First-principles data

We ran DFT (LDA) on the (110) surface of ScGaAl2N4 [P4mm] (10.7 Å film) (remark: doubtful: it includes the strain energy of another functional's geometry) and found that its surface energy per unit area is 1.25 J/m².